Simulation summary

crystal, case, theory, remark, result
bare monoclinic ZrO2(-111), "Cl atom (bonded to Mo, and to Zr of the surface; one of 2 alike) of intact adsorbed MoO2Cl2, coverage 0.75 per nm²", r²SCAN on r²SCAN+rVV10 geometries, "at best metastable, as a reacted form is lower", "ground-state Bader charge of Cl -0.61 e; net Bader charge of the core-ionized chlorine atom, core-hole charge included 0.05 e; screening electrons gained by the adsorbate with the core hole (Bader count, which overstates charge transfer) 0.24"
bare RuAl(110), "Cl atom (bonded to Mo, and to Ru of the surface) of intact adsorbed MoO2Cl2, coverage 1.00 per nm²", r²SCAN on r²SCAN+rVV10 geometries, "partly dissociated, with a bond stretched by over 18%; at best metastable, as a reacted form is lower", "ground-state Bader charge of Cl -0.52 e; net Bader charge of the core-ionized chlorine atom, core-hole charge included -0.03 e; screening electrons gained by the adsorbate with the core hole (Bader count, which overstates charge transfer) 0.67"
GaAs(110) slab with each top Ga terminated by a single OH and each top As by a single H, "Cl atom (in ClMoO2; bonded to Mo) of the adsorbed product of the step O-H* + MoO2Cl2 → O-MoO2Cl* + HCl, coverage 0.74 per nm²", r²SCAN on r²SCAN+rVV10 geometries, "the surface is metastable, as it has a lower form; the product may have lower forms", ground-state Bader charge of Cl -0.50 e
bare amorphous InGaZnO4, "Cl atom (in Cl5Si2; bonded to Si, and to Zn of the surface) of reacted Si2Cl6 (split into Cl5Si2 (on O and Zn) and Cl (on Ga)), coverage 0.86 per nm²", r²SCAN on r²SCAN+rVV10 geometries, "one small patch, and a learned potential made the glass; other products may be lower", "ground-state Bader charge of Cl -0.71 e; net Bader charge of the core-ionized chlorine atom, core-hole charge included -0.02 e; screening electrons gained by the adsorbate with the core hole (Bader count, which overstates charge transfer) 0.15"
clean Ru(0001) surface, "Cl atom (in C2H6ClSi; bonded to Si, and to Ru of the surface) of reacted SiMe2Cl2 (split into C2H6ClSi (on Ru) and Cl (on Ru)), coverage 0.99 per nm²", r²SCAN on r²SCAN+rVV10 geometries, other products may be lower, "ground-state Bader charge of Cl -0.67 e; net Bader charge of the core-ionized chlorine atom, core-hole charge included -0.08 e; screening electrons gained by the adsorbate with the core hole (Bader count, which overstates charge transfer) 0.65"
bare Cu(111), "Cl atom (bonded to Zr, and to Cu of the surface; one of 4 alike) of intact adsorbed ZrCl4, coverage 1.14 per nm²", r²SCAN on r²SCAN+rVV10 geometries, -, "ground-state Bader charge of Cl -0.63 e; net Bader charge of the core-ionized chlorine atom, core-hole charge included -0.03 e; screening electrons gained by the adsorbate with the core hole (Bader count, which overstates charge transfer) 0.62"
"Cl/Si(100)-(2×1) (1 ML, one Cl per dimer atom)", "Cl atom (bonded to Al; one of 3 alike) of intact adsorbed AlCl3, coverage 0.85 per nm²", r²SCAN on r²SCAN+rVV10 geometries, -, "ground-state Bader charge of Cl -0.79 e; net Bader charge of the core-ionized chlorine atom, core-hole charge included 0.03 e; screening electrons gained by the adsorbate with the core hole (Bader count, which overstates charge transfer) 0.08"
excess chlorine atom in a-Ti37Al27C36, "in one cell, at the most stable site, with nearby atoms Ti 2.45, Ti 2.48, Ti 2.57 Å away", r2SCAN meta-GGA, "a most stable site has a host atom moved to another place, and a lower one may have been missed; a learned potential made the glass", partial charge on chlorine from Bader analysis -0.90 e; estimated partial volume per Cl atom 17.3 Å³; maximum host-atom displacement (Al atom) 2.96 Å
clean (101) face of TiO2 in the anatase structure, "Cl atom (bonded to Ti of the surface) of reacted SiMe3Cl (split into C3H9Si (on O) and Cl (on Ti)), coverage 0.86 per nm²", r²SCAN on r²SCAN+rVV10 geometries, other products may be lower, "ground-state Bader charge of Cl -0.56 e; net Bader charge of the core-ionized chlorine atom, core-hole charge included 0.09 e; screening electrons gained by the adsorbate with the core hole (Bader count, which overstates charge transfer) 0.33"
clean Rh(111) surface, "Cl atom (bonded to B, and to Rh of the surface; one of 3 alike) of intact adsorbed BCl3, coverage 1.01 per nm²", r²SCAN on r²SCAN+rVV10 geometries, "at best metastable, as a reacted form is lower", "ground-state Bader charge of Cl -0.61 e; net Bader charge of the core-ionized chlorine atom, core-hole charge included -0.05 e; screening electrons gained by the adsorbate with the core hole (Bader count, which overstates charge transfer) 0.61"
"Mo(110), with half a layer of O in threefold hollows (2×1)", "Cl atom (in ClH2Si; bonded to Si) of reacted SiH2Cl2 (split into ClH2Si (on O) and Cl (on Mo)), coverage 0.89 per nm²", r²SCAN on r²SCAN+rVV10 geometries, other products may be lower, "ground-state Bader charge of Cl -0.76 e; net Bader charge of the core-ionized chlorine atom, core-hole charge included -0.03 e; screening electrons gained by the adsorbate with the core hole (Bader count, which overstates charge transfer) 0.30"
a-Al2O3 (7.2 OH/nm²), "Cl atom (bonded to B; accepting an H bond from O; one of 3 alike) of intact adsorbed BCl3, coverage 0.90 per nm²", r²SCAN on r²SCAN+rVV10 geometries, "one small patch, and a learned potential made the glass; the surface is metastable, as it has a lower form; a bond of the surface opens", "ground-state Bader charge of Cl -0.72 e; net Bader charge of the core-ionized chlorine atom, core-hole charge included 0.04 e; screening electrons gained by the adsorbate with the core hole (Bader count, which overstates charge transfer) 0.11; spread of the Cl 2p3/2 initial-state shifts across like atoms (highest minus lowest) 0.18 eV"
clean (100) surface of TiN, "Cl atom (bonded to Ti of the surface) of the adsorbed product of the step MoCl5 → MoCl4* + Cl*, coverage 0.86 per nm²", r²SCAN on r²SCAN+rVV10 geometries, the product may have lower forms, "ground-state Bader charge of Cl -0.66 e; net Bader charge of the core-ionized chlorine atom, core-hole charge included 0.00 e; screening electrons gained by the adsorbate with the core hole (Bader count, which overstates charge transfer) 0.52"
clean Al(111) surface, "Cl atom (bonded to Al, and to Al of the surface; one of 2 alike) of intact adsorbed AlCl3, coverage 0.91 per nm²", r²SCAN on r²SCAN+rVV10 geometries, -, "ground-state Bader charge of Cl -0.87 e; net Bader charge of the core-ionized chlorine atom, core-hole charge included -0.15 e; screening electrons gained by the adsorbate with the core hole (Bader count, which overstates charge transfer) 0.58"
Ir(111) with one fcc-bound O atom per four top-layer Ir atoms (2×2 periodicity), "Cl atom (bonded to Al; one of 2 alike) of intact adsorbed AlCl3, coverage 0.98 per nm²", r²SCAN on r²SCAN+rVV10 geometries, -, "ground-state Bader charge of Cl -0.79 e; net Bader charge of the core-ionized chlorine atom, core-hole charge included 0.01 e; screening electrons gained by the adsorbate with the core hole (Bader count, which overstates charge transfer) 0.27"
"bare, unpassivated NiSi(010) (space group No. 62, Pnma setting, b shortest)", "Cl atom (bonded to Si of the surface) of reacted SiMeCl3 (split into CH3Cl2Si (on Ni and Si) and Cl (on Si)), coverage 0.89 per nm²", r²SCAN on r²SCAN+rVV10 geometries, "the thin slab distorts; the surface is metastable, as it has a lower form; other products may be lower", "ground-state Bader charge of Cl -0.77 e; net Bader charge of the core-ionized chlorine atom, core-hole charge included -0.09 e; screening electrons gained by the adsorbate with the core hole (Bader count, which overstates charge transfer) 0.44"